Calculated properties

Task: estimate the ωB97X-D3(BJ) result for gaseous Ge(OH)(dmamp) (name: (1-dimethylamino-2-methyl-2-propoxo)(hydroxo)germanium).
Answer: distance from the Ge centre to the nearest ligand O atom 1.824 angstrom, maximum centre-to-ligand Ge–O distance 1.845 angstrom, Ge–N interatomic distance 2.178 angstrom, smallest nitrogen–germanium–oxygen angle 80 degrees, widest N–Ge–O angle 87 degrees and angle O-Ge-O 99 degrees

Task: estimate the ωB97X-D3(BJ) result for gaseous Ge(OH)(OiPr)⁻ (doublet, anion of: hydroxo(isopropoxo)germanium).
Answer: distance from the Ge centre to the nearest ligand O atom 1.865 angstrom, maximum centre-to-ligand Ge–O distance 1.903 angstrom and angle O-Ge-O 91 degrees

Task: estimate the ωB97X-D3(BJ) result for gaseous Ge(OAc)2⁻ (doublet, rearranged, anion of: bis(acetato)germanium).
Answer: minimum interatomic separation between Ge and O 1.931 angstrom